First-principles data

gaseous La(NH2)(OiPr)2, name: amidodiisopropoxolanthanum | ωB97M-V//ωB97X-D3(BJ) | La 6s share of the extra electron's orbital in the relaxed anion 46 % | La 5d share of the extra electron's orbital in the relaxed anion 15 % | share of the extra electron's orbital in the relaxed anion that lies outside the free atoms' occupied shells 37 % | root-mean-square radius of the extra electron's orbital in the relaxed anion 3.4 Å